Computed values

DFT-r2SCAN gives trigonal tungsten vanadium nitride WV3N4 [P3m1] a ρc (phonon-limited, 300 K) of 136.2 micro-ohm cm and a λe-ph of 0.901.

DFT-PBEsol predicts that TaW2VP4 [P-6m2] (remark: doubtful) has a ρc (phonon-limited, 300 K) of 14.78 micro-ohm cm.

DFT-PBEsol predicts that T′-CuLa2O4 (under biaxial strain of +1% in the (001) plane) (remark: doubtful) has a ρc (phonon-limited, 300 K) of 24420 micro-ohm cm.

DFT-r2SCAN predicts that hexagonal barium copper zinc germanide Ba2CuZnGe2 [P-6m2] (remark: doubtful) has a ρc (phonon-limited, 300 K) of 1395 micro-ohm cm and an electron mean free path at 300 K of 7.917 nm.

DFT-PBEsol gives tetragonal Ti-W-In compound Ti3WIn2 [P4/mmm] (remark: doubtful) a ρc (phonon-limited, 300 K) of 113.7 micro-ohm cm.

DFT-r2SCAN predicts that AlB2-type B2Sc [P6/mmm] (remark: doubtful: two programs disagree under PBEsol) has a ρc (phonon-limited, 300 K) of 9.270 micro-ohm cm. When B2Sc (P6/mmm) is measured, the resistivity is 55 μΩ cm (293 K, approximate, read from a figure).

DFT-PBEsol gives Ba2Al3Si [P-6m2] (remark: doubtful) a ρc (phonon-limited, 300 K) of 641.2 micro-ohm cm.

DFT-r2SCAN predicts that hexagonal Hf-Al compound Hf4Al3 [P6/mmm] (remark: doubtful: two programs disagree under PBEsol) has a ρc (phonon-limited, 300 K) of 12.67 micro-ohm cm and a λe-ph of 0.204.

DFT-r2SCAN gives CaInGe [P3m1] a ρc (phonon-limited, 300 K) of 64.66 micro-ohm cm, a λe-ph of 1.052 and an electron mean free path at 300 K of 3.756 nm.

DFT-PBEsol gives hexagonal strontium palladium phosphide SrPdP [P63/mmc] (remark: doubtful) a ρc (phonon-limited, 300 K) of 516.9 micro-ohm cm.

DFT-PBEsol predicts that hexagonal Zr-Zn-Cu compound ZrZnCu [P-6m2] (remark: doubtful) has a ρc (phonon-limited, 300 K) of 20.42 micro-ohm cm.

DFT-PBEsol gives Zr4AgSnC2 [P-6m2] (remark: doubtful) a ρc (phonon-limited, 300 K) of 104.7 micro-ohm cm and a λe-ph of 0.563.